According to r2SCAN+rVV10, a surface Ni atom (bonded to 4 Si, and to Cl and W of the adsorbate; 0.4 Å above the adsorbate-free surface's top heavy atom) beside reacted WCl6 (split into Cl4W (on Ni and Si) and 2 × Cl (on Si)) on pristine NiSi(010) in the Pnma setting with b as the smallest lattice parameter (coverage 0.89 per nm²) (remark: the thin slab distorts; the surface is metastable, as it has a lower form; other products may be lower) has a shortest bond length Ni-Si of 2.28 Å, a longest bond length Ni-Si of 2.40 Å, a bond length Ni-Cl (to the adsorbate) of 2.26 Å and a bond length Ni-W (to the adsorbate) of 2.72 Å.